[r2SCAN molecular dynamics] WSe2, W PKA, 2H polytype, bonded to 6 Se, 150-atom cell at 0 K, at r2SCAN+rVV10's lattice, kicked along [-1 0.5 0.5 0.29], 24° from pointing at a bonded neighbour, on a line that passes 1.0 Å from the Se atom 2.3 Å ahead (remark: not checked against measurements): displacement threshold energy E_d for creating a stable defect of any kind = 34.2 eV, displacement threshold T_d for generating any Frenkel pair = 34.2 eV